Computed values

Task: estimate the DFT (r2SCAN) result for Bi2Ba2O5 (P2_1/c).
Answer: elastic constant (C11) 96.5 GPa, elastic constant (C12) 40.1 GPa, elastic constant (C13) 9.3 GPa, elastic constant (C22) 129 GPa, elastic constant (C23) 46.4 GPa and elastic constant (C33) 65.4 GPa

Q: What does DFT (r2SCAN) give for Pb5Sc6 (Ibam)?
A: The elastic constant (C11) is 144 GPa, the elastic constant (C12) is 47.9 GPa, the elastic constant (C13) is 35.1 GPa, the elastic constant (C22) is 131 GPa, the elastic constant (C23) is 32.5 GPa and the elastic constant (C33) is 114 GPa.

Q: What does r²SCAN+rVV10 give for V2Te3Se (Pm)?
A: The elastic constant (C11) is 87.3 GPa, the elastic constant (C12) is 29.6 GPa, the elastic constant (C13) is 21.1 GPa, the elastic constant (C22) is 94.7 GPa, the elastic constant (C23) is 22.1 GPa and the elastic constant (C33) is 42.6 GPa.

Task: estimate the DFT (r2SCAN) result for Zn3CuLa2 (Pmm2).
Answer: elastic constant (C11) 60.6 GPa, elastic constant (C12) 45.6 GPa, elastic constant (C13) 40.6 GPa, elastic constant (C22) 111 GPa, elastic constant (C23) 54.3 GPa and elastic constant (C33) 114 GPa

Q: What does r²SCAN+rVV10 give for strontium phosphide (Sr3P2) (P-3m1)?
A: The elastic constant (C11) is 76.6 GPa, the elastic constant (C12) is 35.4 GPa, the elastic constant (C13) is 33.9 GPa, the elastic constant (C33) is 29.7 GPa, the elastic constant (C44) is 33.9 GPa and the elastic constant (C14) is -10.1 GPa.

Q: What does DFT (r2SCAN) give for AlZn4Cu (Fmmm)?
A: The elastic constant (C44) is 40.3 GPa, the elastic constant (C55) is 33.9 GPa and the elastic constant (C66) is 6.5 GPa.

Q: What does DFT (r2SCAN) give for Li6B4O9 (P2_1/c)?
A: The elastic constant (C11) is 76.0 GPa, the elastic constant (C12) is 25.1 GPa, the elastic constant (C13) is 48.9 GPa, the elastic constant (C22) is 144 GPa, the elastic constant (C23) is 36.7 GPa and the elastic constant (C33) is 182 GPa.

Q: What does r²SCAN+U give for lanthanum chromate(V) (LaCrO4) (I4_1/amd)?
A: The elastic constant (C11) is 196 GPa, the elastic constant (C12) is 29.1 GPa, the elastic constant (C13) is 79.0 GPa, the elastic constant (C33) is 307 GPa, the elastic constant (C44) is 34.4 GPa and the elastic constant (C66) is 5.9 GPa.